Calculated properties

[r²SCAN] amorphous phase of In-Ga-Zn-O with 2:1:3 cation stoichiometry, In atom (bonded to 5 O; to 6 O without the defect; 2.57 Å from the defect) at an O vacancy holding two H (charge 0; as two H on metals; the missing O was bonded to 3 In and 1 Zn; nearest metals In at 2.0 Å, In at 2.1 Å, Zn at 2.5 Å, In at 2.6 Å and Zn at 3.2 Å) (remark: such values missed their lab check, which had only other elements; a learned potential made the glass): ¹¹⁵In NQCC (C_Q) = -256 MHz, quadrupole asymmetry parameter η = 0.35
[HISS] V_O in amorphous In-Zn-O (In:Zn = 5:1 at. ratio), averaged over sites (remark: a learned potential made the glass; not checked against measurements; some of its traps are shallow in r2SCAN, and may ionise in a larger cell; leaves out sites that trap nothing; at some sites another trap is over 1 eV lower): (0/2+) CTL below the CBM = -0.40 eV, EC − ε(+2/0), both charge states at one site = -0.07 eV